First-principles data

indium gallium zinc oxide (No. 160), boron substitutional on indium, ordered model, charge +3, 1 unpaired electron, B relaxed off the site, no free-carrier scattering, 1e20 defects/cm³, 300 K, relaxation-time approximation by r2SCAN + T-matrix and Boltzmann transport (remark: this method missed its lab check on dopants that give free carriers; the defect's scattering is probably a little low; leaves out scattering by the defect's spin or reorientation; the real, disordered material conducts heat much less well) -> frequency below which phonons contribute 50% of κ$_{L}$ 1.3 THz, phonon MFP Λ at κ$_{cum}$/κ$_{L}$ = 50% 220 nm
monolayer SnSSe on monolayer GaSe, S-Sn-Se from the bottom, in AbbA CaB stacking, sites labeled bottom to top, uppercase for anions and lowercase for cations, strained to the same lattice parameter by optB86b-vdW (remark: not checked against measurements) -> calculated E$_{gap}$ 0.33 eV
beta-silicon carbide, manganese substitutional on silicon, 3C polytype, charge -1, spin 2, about Cs symmetry, nucleus: Mn with 4 C at 2.01 to 2.02 Å, part of the defect and with the most spin by DD-PBE0 on HSE06 geometries -> integrated spin magnetization in the atom's Voronoi volume 3.632 electrons
iron atom replacing zirconium in a free-standing 1T-ZrS$_{2}$ monolayer by rev-vdW-DF2 (remark: such values missed their lab check) -> E(2+/+) - E$_{VBM}$ -0.62 eV, E$_{CBM}$ - E(2+/+) 1.76 eV, vacuum-aligned ε(+2/+1) -7.22 eV, E(-/2-) - E$_{VBM}$ 1.34 eV, E$_{CBM}$ - E(-/2-) -0.20 eV, vacuum-aligned ε(-1/-2) -5.25 eV
amorphous indium gallium oxide with an atomic In:Ga ratio of 1:2, O atom (bonded to 3 Ga at 1.86 to 2.06 Å), defect-free, melt-quenched sample 7 by r2SCAN with semicore states (remark: such values missed their lab check; a learned potential made the glass; the sign means little, as η is near 1) -> C_Q(¹⁷O) 4.48 MHz
a-HfO$_{2}$-coated a-InGaZn$_{4}$O$_{7}$, O atom (bonded to 1 Ga at 1.97 Å, 2 Zn at 1.98 to 2.06 Å and 1 In at 2.14 Å; 2.6 Å from the defect's centre; 3.5 Å into the amorphous InGaZn4O7 from the interface) at an O vacancy (charge 0; 2.7 Å into the amorphous InGaZn4O7 from the interface) in a stack by HSE06 ΔSCF (remark: atoms' shifts narrowly missed their lab check; one small model of the interface) -> O 1s CLS vs. mean BE inside defect-free a-InGaZn$_{4}$O$_{7}$ 0.07 eV
NF$_{3}$ on an initially clean (100) surface of MgO, coverage 0.71 per nm², reacted: split into NF (on Mg and O) and 2 × F (on Mg), 2 F-N bonds opened by r2SCAN+rVV10 (remark: not checked against measurements; other products may be lower) -> reactive adsorption energy E$_{ads}$ vs. gas-phase adsorbate (more negative = stronger binding) -1.66 eV
amorphous In-Ga oxide (In:Ga = 2:1), In atom (bonded to 6 O; 3.63 Å from the defect) at interstitial H (charge +1; as a hydroxyl; nearest metals In at 2.5 Å, In at 2.6 Å, Ga at 2.6 Å, In at 3.0 Å and In at 3.3 Å) by HSE06 on r2SCAN geometries (remark: such values missed their lab check, which had only other elements; a learned potential made the glass) -> ¹¹⁵In C_Q -206 MHz
hydroxylated wurtzite ZnO(0001), with 5.6 bridging OH per nm², ordered monolayer of the silanetriol C10H7F17O3Si (O-H* + R-Si(OH)3 → O-Si(OH)2R* + H2O, R = 1H,1H,2H,2H-perfluorodecyl), areal density 2.77 nm⁻², 1-molecule supercell by optB88-vdW on rev-vdW-DF2 geometries (remark: not checked against measurements; the polar slab has an unscreened field; the silanes aren't cross-linked; protons moved, so the layer isn't quite the equation's product; includes a rearrangement of the surface) -> average reaction energy per adsorbate (uncoated surface and gas as reference, negative = favourable) -3.05 eV
SiCl$_{2}$ on 1 ML H-capped Si(111) (one H atop each top Si), undissociated, 0.87 molecules/nm² by ωB97M-V//r2SCAN+rVV10 (remark: not checked against measurements) -> E$_{ad}$ (negative values indicate attraction to the surface) -0.29 eV
reaction HfHCpCl2* → HfHCl2* + (Cp)* on Hf/N-terminated HfN(100) by r2SCAN+rVV10//rev-vdW-DF2 (remark: this method puts whole depositions too far uphill) -> surface reaction energy ΔE, each adsorbate in its own cell 0.71 eV
the reaction AlH(CH3)2* → Al(CH3)2* + H* on Al/Sc-terminated Al3Sc(111) precovered with 8.6 Br per nm², 1.16 nm² cell by optB88-vdW//rev-vdW-DF2 (remark: the same calculation in rev-vdW-DF2 missed its lab check on clean surfaces' barriers; the saddle has no imaginary mode on a rigid slab; it binds differently on the clean surface) -> TS energy shift, covered minus clean surface, gas-referenced 0.71 eV
cubic yttrium oxide (No. 206), nitrogen substitutional on oxygen complexed with a hafnium substitutional on yttrium, charge 0, on the Y site with 6 O at 2.25 to 2.33 Å, atom: O with 1 Hf at 2.12 Å and 3 Y at 2.33 to 2.38 Å, 2.1 Å from the defect by r2SCAN ΔSCF (remark: such values missed their lab check) -> change in oxygen 1s binding energy from its perfect-crystal value 0.20 eV, initial-state contribution to the O 1s core-level shift relative to the perfect crystal 0.25 eV, final-state contribution to the O 1s core-level shift relative to the perfect crystal -0.05 eV
Hf$_{0.5}$Zr$_{0.5}$O$_{2}$ (Pca2₁), (101) thin film, in-plane biaxial strain +1%, one Hf$_{16}$Zr$_{16}$O$_{64}$ quasirandom supercell, homogeneous ferroelectric switching along the polar/spacer layer-exchange path by r2SCAN+rVV10 (remark: not checked against measurements; another path to the same state is lower) -> ferroelectric switching energy barrier 84.3 meV per formula unit
ZnO (space group P63mc) doped with 2.6×10²¹ cm⁻³ Hf (6.25% of the Zn sublattice), periodic impurity array (q = 0), undoped r2SCAN latt. params., site sym. 3m, w/o SOC by LAK on r2SCAN geometries (remark: the same calculation in HSE06 missed its lab check; another form is close in energy, and other methods may prefer it) -> electron effective mass from the plasma frequency 0.767 m_e, unscreened plasma energy ħω_p 3.08 eV
the intermediate in the aqueous cleavage of the Si-H bond of Si(SiH3)2(OH)-H (a cluster model of silicon) by F⁻ with NH4⁺, 3 further explicit waters, etchant at 1 mol/L, its parts already together, associative path; at this point: adduct by ωB97M-V/SMD//B3LYP-D4 -> Wiberg bond index of the Si–H bond to the leaving group 0.92, q$_{IAO}$(central Si) 0.69 e, IAO atomic charge on the departing H atom -0.15 e, WBI(Si–F, new bond) 0.17